Simulation summary

With RPBE ΔSCF on r2SCAN+rVV10 geometries, we obtain for an N atom (bonded to O, and to Ru of the surface) of intact adsorbed NO on Ru(0001), with a quarter layer of O in hcp hollows (2×2) (coverage 0.99 per nm²) (remark: not checked against measurements) a XPS chemical shift of N 1s vs. N bonded to 3 H in NH3(g) (adsorbate-free surface work function added) of -0.31 eV.
Calculations on an interstitial H atom paired with Si at the Ga position in GaN (gallium nitride) (charge 0, atom: N with 1 Si at 1.82 Å and 3 Ga at 1.95 to 2.02 Å, 1.8 Å from the defect) with HSE06 ΔSCF on r2SCAN geometries (remark: such values missed their lab check) yield a N 1s binding energy shift with respect to the pristine bulk of 0.07 eV.
Calculations on an N atom (in C10H29N4Ta; bonded to 2 C and Ta) of reacted Ta(NtBu)(NMe2)3 (turned into C10H29N4Ta (with H2 from the slab, on O)) on α-cristobalite SiO2(101) with 4.9 single silanols per nm² (coverage 0.61 per nm²) with HSE06 ΔSCF on r2SCAN+rVV10 geometries (remark: not checked against measurements; other products may be lower) yield a core-level N 1s binding-energy shift (relative to N bonded to 2 C and Ta in gaseous Ta(NtBu)(NMe2)3) of 0.82 eV.
Calculations on an N atom (in C5H9N2, which has no bond to the surface; bonded to 3 C; one of 2 alike) of reacted 1,3-dimethylimidazol-2-ylidene (turned into C5H9N2 (with H from the slab, with no bond to the surface)) on 4H-SiC(0001) surface functionalized with one OH at each top-layer Si site (adsorbed at an areal density of 1.02/nm²) with r2SCAN ΔSCF on r2SCAN+rVV10 geometries (remark: not checked against measurements; an idealized termination; other products may be lower; less sure, as electrons probably drifted into a level that the hole pulls down) yield a core-level N 1s binding-energy shift (relative to N bonded to 3 C in gaseous IMe) of 1.75 eV and a final-state (screening) part of the N 1s shift (relative to N bonded to 3 C in gaseous IMe) of -1.01 eV.
Calculations on an N atom (in C9H24HfN3; bonded to 2 C and Hf, and to Si of the surface; N-C 1.45 to 1.49 Å, N-Hf 2.28 Å, N-surface Si 1.81 Å) of the adsorbed product of the step Hf(NEtMe)4 → Hf(NEtMe)3* + NEtMe* on bare β-Si3N4(0001) (coverage 0.67 per nm²) with HSE06 ΔSCF on r2SCAN+rVV10 geometries (remark: not checked against measurements; the surface is metastable, as it has a lower form; the product may have lower forms) yield a ΔBE(N 1s) relative to N bonded to 2 C and 1 Hf in Hf(NEtMe)4(g) of 2.78 eV.
Calculations on an N atom (in C6H18HfN3; bonded to 2 C and Hf; one of 2 alike) of the adsorbed product of the step O-H* + Hf(NMe2)4 → O-Hf(NMe2)3* + HNMe2 on hydroxylated (010) surface of β-Ga2O3 with OH densities of 5.8 nm⁻² (terminal) and 5.8 nm⁻² (bridging) (adsorbed at an areal density of 0.73/nm²) with PBEsol ΔSCF on r2SCAN+rVV10 geometries (remark: not checked against measurements; the product may have lower forms) yield a ΔEB(N 1s) vs. N bonded to 2 C and 1 Hf in Hf(NMe2)4(g) of -0.92 eV.
With PBEsol ΔSCF on HSE06 geometries, we obtain for an N atom (bonded to 4 Si at 1.78 to 1.89 Å; 1.9 Å from the defect's centre; 0.5 Å into the amorphous Si4O5N2 from the interface) at a Si dangling bond (backed by two N and one O) (charge +1; 1.4 Å into the amorphous Si4O5N2 from the interface) in a stack of Si4O5N2-covered Si(001) (remark: atoms' shifts narrowly missed their lab check; one small model of the interface) a N 1s BE shift (reference: mean peak position inside the amorphous Si4O5N2, defect absent) of 0.99 eV, an initial-state N 1s CLS vs. the mean line of the defect-free a-Si4O5N2 interior of 1.64 eV and a N 1s final-state shift, referenced to the mean peak position in the interior of the pristine amorphous Si4O5N2 of -0.65 eV.
Calculations on an interstitial H atom paired with N at the O position in monoclinic zirconia (charge 0, on the O site with 3 Zr at 2.05 to 2.16 Å, atom: N with 1 H at 1.03 Å, 3 Zr at 2.13 to 2.22 Å and 3 O at 2.60 to 2.76 Å, part of the defect) with PBEsol ΔSCF on r2SCAN geometries (remark: such values missed their lab check) yield a N 1s BE shift referenced to the nitrogen-on-oxygen defect with charge -1 of 0.84 eV.
Calculations on an N atom (in C6H17N3Si; bonded to 2 C and Si, and to W of the surface; N-C 1.47 Å, N-Si 1.92 Å, N-surface W 2.20 Å) of reacted SiH(NMe2)3 (split into C6H18N3Si (on W) and H (on W)) on bare W(110) (coverage 0.88 per nm²) with PBEsol ΔSCF on r2SCAN+rVV10 geometries (remark: not checked against measurements; other products may be lower) yield a N 1s core-level shift relative to N bonded to 2 C and Si in gas-phase SiH(NMe2)3, with the work function of the adsorbate-free surface added of 0.23 eV.
Calculations on an N atom (in C9H17N2Zr; bonded to 2 C and Zr) of reacted ZrCp(NMe2)3 (split into C9H17N2Zr (on Mo and O) and C2H6N (on Mo)) on O(2×1)/Mo(110) with threefold-hollow adsorption at θ_O = 0.5 (adsorbed at an areal density of 0.89/nm²) with PBEsol ΔSCF on r2SCAN+rVV10 geometries (remark: not checked against measurements; other products may be lower) yield a ΔBE(N 1s) vs. N bonded to 2 C and Zr in CpZr(NMe2)3(g), after adding the work function Φ of the adsorbate-free surface of 0.16 eV.
Calculations on a vacancy on the Al sublattice paired with B at the Al position in AlN (aluminum nitride) (charge -3, atom: N with 3 Al at 1.78 to 1.79 Å, 2.1 Å from the defect) with r2SCAN ΔSCF (remark: such values missed their lab check) yield a N 1s binding energy shift with respect to the pristine bulk of -3.07 eV, an initial-state N 1s binding-energy shift with respect to the pristine crystal of -2.99 eV and a final-state contribution to the N 1s core-level shift relative to the perfect crystal of -0.08 eV.
Calculations on an N atom (in H8NSi3; bonded to 3 Si) of reacted trisilylamine (split into H8NSi3 (on Si) and H (on Si)) on clean Si(100)-p(2×2) with buckled dimers (adsorbed at an areal density of 0.85/nm²) with r2SCAN ΔSCF on r2SCAN+rVV10 geometries (remark: not checked against measurements; other products may be lower) yield a N 1s core-level shift with respect to N bound to 3 Si atoms in gaseous SiH3(NSi2H6) of -0.54 eV, a N 1s binding-energy shift excluding final-state relaxation, relative to N coordinated to 3 Si in gaseous SiH3(NSi2H6) of 1.25 eV and a final-state component ΔE_final of the N 1s shift from N bonded to 3 Si in SiH3(NSi2H6) gas of -1.79 eV.